## α-quartz SiO2, P substituting for O (P(O)), total magnetization (μB): 1 for q = +2, 2 for q = +1, metastable minimum for q = +2
r²SCAN results
remark: it has rearranged away from the named sites; the spin is unsure; a lower electronic state was found; one vibration describes it poorly; from an extrapolated curve; such values missed their lab check
Huang Rhys factor (charge +2, from the geometry of charge +1): 48

## diamond cubic Si [#227], substitutional Ir atom (Ir(Si)), uncharged, spin magnetic moment 1 μB
r²SCAN + T-matrix and Boltzmann transport results
remark: this method missed its lab check; leaves out scattering by the defect's spin or reorientation; rough, as it's largely extrapolated to long waves; rough, as its electronic state depends on the k-points
lattice thermal conductivity at 300 K (1e21 defects/cm³): 12.6 W/(m K)

## sub-stoichiometric tetragonal Hf0.5Zr0.5O2 (P42/nmc) with 1.56% uncompensated vacancies on O sites, epitaxially strained to the (001) plane of the polar phase at 0% biaxial strain, in its own lowest-energy orientation, single Hf16Zr16O63 SQS
r²SCAN results
remark: not checked against measurements
mean optical permittivity: 5.06

## Pt lattice-matched in-plane to an W(100) substrate
PBEsol results
remark: the same calculation in r2SCAN+rVV10 missed its lab check on wetting
energy per atom to add monolayer 1 from the unstrained bulk metal (negative if it wets): -1.30 eV
energy per atom to add monolayer 2 from the unstrained bulk metal: -0.11 eV
energy per atom to add monolayer 3 from the unstrained bulk metal: 0.38 eV
change in surface energy from the first monolayer, against the bulk metal: -2.10 J/m²
energy per atom to bury the first monolayer under the substrate's top layer: 1.92 eV

## otherwise H-saturated Si(001)(2×1) containing rebonded SB steps, reaction BH3(g) → BH2* + H* (dissociative adsorption) at two neighbouring rebonded atoms at a step's foot (bare Ge and bare Ge), 4.73 nm² surface cell
rev-vdW-DF2//r²SCAN+rVV10 results
remark: not checked against measurements
reaction energy (from the separated reactants to the product): -1.78 eV

## monoclinic HfO2 [#14], H-H pair (H(i)–H(i)), charge +1, spin 1/2, about C1 symmetry, nucleus: Hf with 7 O at 2.05 to 2.24 Å, 3.33 Å from the atom with the most spin
DD-PBE0 on HSE06 geometries results
remark: this charge is never the stable one
net spin on the atom (in its Voronoi cell): 0.033 electrons

## amorphous In-Zn mixed oxide with a molar In-to-Zn ratio of 1:5, O atom (bonded to 4 Zn; 3.97 Å from the defect) at an O vacancy (charge 0; the missing O was bonded to 4 Zn; nearest metals Zn at 1.7 Å, Zn at 1.9 Å, Zn at 2.1 Å, Zn at 2.8 Å and Zn at 2.9 Å)
r²SCAN results
remark: such values missed their lab check; a learned potential made the glass; it may ionize in a larger cell
quadrupole coupling C_Q of ¹⁷O: 1.95 MHz
field-gradient asymmetry η: 0.84

## diamond (C), substitutional Si atom (Si(C)), neutral charge state
r²SCAN + T-matrix results
remark: not checked against measurements
resonant phonon-scattering frequency: 14 THz

## Cu [Fm-3m], Al-O pair (Al on Cu's site and interstitial O), 108-site supercell
PBEsol on rescaled r²SCAN geometries results
remark: not checked against measurements; only an order of magnitude, with no vibrational entropy
log10 of the equilibrium pairing constant (the pairs' concentration over the product of the lone atoms', all per host atom, in dilute solution at 100 °C): 9.5
log10 of the equilibrium pairing constant (the pairs' concentration over the product of the lone atoms', all per host atom, in dilute solution at 400 °C): 5.6

## breaking of the Ge-Si bond in a cluster model of SiGe, GeH(SiH3)(OH)-SiH3, on reaction with HF in the aqueous phase, 3 additional explicit H₂O, etchant at 1 mol L⁻¹, alternative pathway (direct, no adduct) rather than the lowest found
r²SCAN-D4/SMD//B3LYP-D4 results
remark: this method missed its lab check; ωB97M-V's barriers for Ge and SiGe are far above those from measured etch rates
Gibbs energy barrier at 25 °C (largest rise from the reactants or any minimum reached first): 157.5 kJ/mol

## single Zr atom on freestanding pristine monolayer 1H-NbS2, at its landing site
rev-vdW-DF2 results
Bader charge of Zr: 1.62 e
Hirshfeld moment of Zr: 0.00 μB
net spin moment: 0 μB
shortest Zr-S distance: 2.35 Å
shortest Zr-Nb distance: 3.17 Å

## 4H-SiC(11-20), otherwise H-terminated, reaction SiCl2(g) → SiCl2* (addition to dangling bonds; one Si atom bonds to the bare site) at a bare Si atom, C-H at a neighbouring site, 1.07 nm² periodic surface cell
ωB97M-V//r²SCAN+rVV10 results
remark: not checked against measurements
reaction energy (from the separated reactants to the product): -1.71 eV

## polar orthorhombic (Pca21) Hf0.5Zr0.5O2 with Ce on 6.25% of the cation sites, stress-free, one quasi-random Hf15Zr15Ce2O64 cell, single domain, axis 1 the long one and 3 along the polarization as counted from fluorite
LDA results
remark: not checked against measurements
elastic constant C44: 88 GPa
elastic constant C55: 92 GPa
elastic constant C66: 129 GPa

## single interstitial Mo atom in a-Al2O3, defect charge +2, EF at mid-gap, mean over cells (lowest-energy site in each)
r²SCAN+rVV10 on r²SCAN geometries results
remark: not checked against measurements; a learned potential made the glass; the glass settled further in some cells
solution energy (against bulk Mo): 2.55 eV
solution energy (against a free Mo atom): -3.44 eV

## V_O with 2 added H near the m-HfO2(001)/a-SiO2 interface, at a depth of 0.5 Å in monoclinic HfO2 from interface 2
r²SCAN results
remark: one site in one model; a metastable level in HSE06; includes a wider rearrangement of the stack; the same calculation in HSE06 missed its lab check
transition level above valence band of monoclinic HfO2 (+1/0): 1.04 eV

## reactant complex of the gas-phase reaction Ru(cymene) + Si(OH)(NH2)3 → RuH(OSi(NH2)3)(cymene), triplet; second reactant: a molecular model of a silanol on nitride; surface modeled: silicon nitride; cymene: p-cymene
ωB97X-D3(BJ) results
H-O distance (bond that the reaction breaks): 0.97 Å
H-O Mayer bond order (bond that the reaction breaks): 0.88
Ru-H distance (bond that the reaction forms): 2.67 Å
Ru-H Mayer bond order (bond that the reaction forms): 0.05
Ru-O distance (bond that the reaction forms): 3.34 Å
Ru-O Mayer bond order (bond that the reaction forms): 0.00

## wurtzite AlN, Al vacancy (V(Al)), minimum-energy configuration at every charge state
r²SCAN results
remark: not checked against measurements
lowest principal value of the elastic dipole (positive if it expands the crystal) (charge -2, Fermi level at the valence band top): -6.1 eV
middle principal value of the elastic dipole (positive if it expands the crystal) (charge -2, Fermi level at the valence band top): 12.9 eV
highest principal value of the elastic dipole (positive if it expands the crystal) (charge -2, Fermi level at the valence band top): 16.1 eV

## thermal-mode ALD Rh on Rh(111) (precursor: Rh(CH2CHCH2)(CO)2, co-reactant: (CH3)3CNH2), doses: 10 Pa for 2 s then 100 Pa for 10 s, with 5 s purges
a mean-field microkinetic model on optB88-vdW//rev-vdW-DF2 (worse than guessing on published processes) results
remark: this model missed its lab check; the model has no sink for the precursor's carbon, so any that stays limits growth; unlimited, CVD-like growth from an endless supply of gas, with solid C favoured
net Rh growth per cycle (200 °C): 0.18 atoms/nm²
net Rh growth per cycle (300 °C): 60 atoms/nm²
net Rh growth per cycle (400 °C): 2000 atoms/nm²

## SiCl2F_ads → SiClF_ads + Cl_ads on silicon-terminated TiSi2(111) with the C54 structure
RPBE//rev-vdW-DF2 results
remark: not checked against measurements
reaction energy (each species adsorbed separately): 0.16 eV

## wurtzite ZnO [#186], In-vacancy pair (In(Zn)–V(Zn)), charge -1, atom: In with 4 O at 1.99 to 2.20 Å, part of the defect
r²SCAN results
Bader charge of In (ground state): 1.83 e

## 2H-WSe2, Li substituting for W (Li(W))
DD-RSH-CAM results
remark: a lower state may be missing
emission width at 300 K (hole capture at charge -2): 0.17 eV

## the gas-phase dissociation SiCl(OH)⁻ → Si(OH)⁻ + Cl
ωB97M-V//ωB97X-D3(BJ) results
remark: not checked against measurements
dissociation energy at 0 K: 4.75 eV

## gaseous Ge(SiH3)3, name: tris(silyl)germanium
ωB97X-D3(BJ) results
Ge-Si distance (center to ligand): 2.350 Å
Si-Ge-Si angle: 115 degrees

## clean ruthenium (0001) surface, tris(dimethylamino)silane adsorbed on a full inhibitor layer of aniline (bound by aniline → C6H6N* + ½ H2; 1.9 per nm²), 1.57 nm² supercell
r²SCAN+rVV10 results
shortest distance from the molecule's N to an inhibitor's H: 2.31 Å
height of the precursor's Si above the undisturbed layer's top heavy atom: 1.7 Å
net Bader charge of the adsorbed molecule: -0.01 e

## iron interstitial embedded in the layer of an unsupported 2H-MoTe2 monolayer
r²SCAN+rVV10 results
remark: not checked against measurements
formation energy when neutral (from bcc Fe): 1.40 eV

## AlMeCl2 adsorbed on bare TiN(100), coverage 0.86 per nm², intact
r²SCAN+rVV10 results
net Bader charge on the adsorbate: 0.00 e
work function change on adsorption: 0.68 eV

## gaseous Ru(dmpd), name: (2,4-dimethylpentadienyl)ruthenium
ωB97M-V//ωB97X-D3(BJ) results
remark: not checked against measurements
vertical ionization energy: 5.71 eV
adiabatic ionization energy: 5.59 eV
vertical electron affinity: 0.29 eV
adiabatic electron affinity: 0.48 eV
anion vertical detachment energy: 0.51 eV

## V_O + N near the interface of a-Al2O3 on a-In3GaZn2O8, distance from interface 2 into the amorphous In3GaZn2O8: 0.6 Å
r²SCAN results
remark: one site in one model; a lower structure may be missing; includes a wider rearrangement of the stack; not checked against measurements
passivation reaction energy (negative if exothermic) exchanging atoms with N2 molecules (Fermi level at mid-gap of amorphous In3GaZn2O8): 1.52 eV
passivation reaction energy (negative if exothermic) from NH3, releasing 3/2 H2 (Fermi level at mid-gap of amorphous In3GaZn2O8): 2.51 eV

## an extra Y atom in amorphous Si4O5N2, charge 0, mean over cells
r²SCAN results
remark: a learned potential made the glass
Bader charge of Y (at the start of migration): 1.66 e
net spin moment (at the start of migration): 1 μB
distance from Y to its nearest atom (at the start of migration): 2.17 Å
strain energy of the glass (at the start of migration): 7.70 eV

## dissociative electron attachment to gas-phase SnH3(CF3) forming CF3⁻ and SnH3
B2GP-PLYP-D3(BJ)//ωB97X-D3(BJ) results
remark: not checked against measurements
thermochemical threshold energy at 0 K: 1.15 eV

## one N atom replacing one O atom in a-InGaZnO4, charge 0, with N bonded to Zn at 1.99 Å, In at 2.10 Å, In at 2.19 Å, In at 2.26 Å
r²SCAN results
remark: a learned potential made the glass
Bader charge of that N: -1.19 e

## gaseous MoOBr4
PBE0-D3(BJ) results
dipole moment: 0.30 D
HOMO energy: -7.97 eV
calculated HOMO-LUMO gap: 2.43 eV
zero-point energy: 18.4 kJ/mol
standard entropy at 298 K: 423 J/(mol K)